| crystal | space group | case | theory | result |
|---|---|---|---|---|
| CuNa5As2 | P6_3/mmc | - | r2SCAN shifted to the HSE06 gap | computed absorption onset energy minus bandgap 0.66 eV; absorption threshold for vertical transitions at α = 10 μm⁻¹ 2.19 eV; absorption coefficient at 589 nm from direct transitions 7.9 per μm; ideal solar cell efficiency for a 0.5 μm thick absorber with direct absorption only 17.3 % |
| CoMnB | Pnma | - | r2SCAN | product of resistivity and electron mean free path along the least favourable axis 17.5 ×10⁻¹⁶ Ω m²; charge-current spin polarization P_j 49 % |
| Sr2Cr2F10·H2O | Cmce | - | r2SCAN+U | net magnetization 0.00 μB per atom |
| RaSi7N10 | Pc | - | r2SCAN | avg. Bader vol. (Ra) 28.4 Å3; avg. Bader vol. (Si) 3.2 Å3; avg. Bader vol. (N) 16.4 Å3 |
| Hf4BCS2 | P2/m | - | r2SCAN | avg. Bader vol. (Hf) 12.6 Å3; avg. Bader vol. (B) 15.7 Å3; avg. Bader vol. (C) 14.8 Å3; avg. Bader vol. (S) 21.2 Å3 |
| AlNiV3 | P2_1/m | - | r2SCAN | computed band gap 0.00 eV |
| La12Ni5Al | Immm | - | r2SCAN | product of resistivity and electron mean free path along the least favourable axis 31.3 ×10⁻¹⁶ Ω m² |
| Ti4CuSnN2 | P-6m2 | 119Sn Mössbauer spectrum | r2SCAN | δ(Sn) relative to CaSnO3 or SnO2 1.95 mm/s; Sn quadrupole splitting 2.26 mm/s; Sn-site V_zz -27.3 ×10²¹ V/m²; EFG asymmetry (Sn) 0.00 |
| Sr6Bi2Al12O27 | R3 | - | r2SCAN | ab-plane effective electron mass 2.9 m_e; electron m* (∥ c) 0.91 m_e |
| NiCu | Cm | - | r2SCAN | d(log moment)/d(log volume) 2.22; bulk modulus 188 GPa |
| Mg3Pd2In9 | Immm | - | r2SCAN | density of states at the Fermi level 0.32 per eV per atom |
| ZnPtRh6 | C2/m | - | r2SCAN | average imaginary part of the interband relative permittivity (800–2500 nm) 121 |
| SnLiKF4 | P2_1/m | - | r2SCAN | V/N 17.1 Å³ per atom |
| AlPtMgBa | R3m | - | r2SCAN | closest Pt–Al contact distance 2.57 Å; closest Mg–Pt contact distance 2.74 Å; closest Ba–Mg contact distance 3.43 Å |
| ZnTi2ScN | P4/mmm | - | r2SCAN | closest Ti–N contact distance 2.05 Å; closest Sc–N contact distance 2.17 Å; closest Sc–Zn contact distance 2.91 Å |
| BiCuPd6 | P4/mmm | - | r2SCAN | bulk modulus B 157 GPa |